Measurements on TiO2 (phase not stated) find a formation enthalpy of -912 kJ/mol, or -3.15 eV/atom (298 K). Within DFT (LDA), TiO2-B (remark: doubtful: it includes the strain energy of another functional's geometry) is found to have a ΔE_f of -3.4 eV/atom.
Within SCAN, trigonal ordered Mg0.25Cd0.75S0.5Se0.5 (P3m1, no. 156) (remark: doubtful: it includes the strain energy of another functional's geometry) is found to have a ΔE_f of -0.9 eV/atom.
Within WC, tetragonal TiVO4 (I-4m2, no. 119) is found to have a calculated bandgap of 0.0 eV.
Within revPBE, LaScAl2O6 (P-3m1) is found to have an electron band mass of 0.42 m_0.
orthorhombic ScNbO4 (Cmmm, no. 65) (+2.4% biaxial strain in the (010) plane, other dimensions held) was studied in MACE-MPA-0 (machine-learned potential), where its energy relative to the unstrained structure equals 22.19 meV/atom and its avg. in-plane stress (+ = tension) equals 11.40 GPa.
Within PBE0, hexagonal PBr3 (P6_3, no. 173) (+1% biaxial strain in the (0001) plane) is found to have a calculated smallest direct gap of 4.794 eV.
CrMnO4 (Cmmm) was studied in MACE-MPA-0 (machine-learned potential), where its min. optical phonon freq. at Γ (imag. as negative) equals 102.5 cm-1.
Within DFT (LDA), a freestanding sheet of WZrS3Se (remark: doubtful) is found to have an electron work function of 6.0 eV.
Within LAK, Y2InGaO6 (R3) (at 8 GPa) is found to have an electron band mass of 0.38 m_0.
CuAl2O4 spinel (on the lattice of CuCr2O4) was studied in DFT-PBEsol, where its calculated bandgap equals 0.0 eV.
Within DFT-PBE, orthorhombic Ti3CN2 (Immm, no. 71) (-0.8% biaxial strain in the (001) plane) is found to have a volume of 10 Å³/atom.
Within DFT-PBEsol, monoclinic TeSe5 (C2, no. 5) (+1.5% biaxial strain in the (010) plane) is found to have a cell length a of 12.83 angstrom, a b of 4.011 angstrom, a cell parameter along the c axis of 7.218 angstrom, a volumetric mass density of 5.612 g/cm3, a mean nearest-neighbour (NN) spacing of 2.490 angstrom and a minimum first-shell distance around Se of 2.444 angstrom.
Within DFT-r2SCAN, rhombohedral TiNbCSi (R3m, no. 160) is found to have a volumetric mass density of 5.524 g/cm3, a mean nearest-neighbour (NN) spacing of 2.287 angstrom, a cell length a of 3.080 angstrom, a cell parameter along the c axis of 19.85 angstrom and an average Ti-site bond length (3 nearest neighbors) of 2.102 angstrom.
Within PET-MAD-S 1.6 (machine-learned potential), monoclinic K2SnBr6 is found to have a relative energy vs. the P4/mnc polymorph of -5.20 meV/atom.
When La2O3 (Ia-3) is measured, a = 11.286 Å (cubic, powder, 298 K, minority phase in V-Fe-Ti-Cr-La alloy, 2 at% La, XRD Rietveld refinement) and the density is 5.898 g/cm³ (cubic). cubic La2O3 was studied in DFT-PBE, where its cell length a equals 11.42 angstrom, its volumetric mass density equals 5.814 g/cm3, its mean nearest-neighbour (NN) spacing equals 2.430 angstrom and its closest interatomic contact involving lanthanum equals 2.427 angstrom.
Co2Zn2Ta2O9 (P-3c1) was studied in PBE+U, where its volume equals 11 Å³/atom.